- Ti₃Se₅S, 2D form, +0.5% biaxial strain in its plane: DFT (PBE) E_vac − E_F 5.38 eV
- PtNiGe (Pmn21): DFT (PBE) (remark: doubtful: it includes the strain energy of another functional's geometry) formation energy per atom -0.28 eV per atom
- Zn₃SiO₅ (No. 129), +0.5% biaxial strain in the (001) plane: rigid-ion Morse (force field) volume 10.4 Å³ per atom
- GeZn2O3 (P63mc): r2SCAN meta-GGA electron effective mass 0.30 mₑ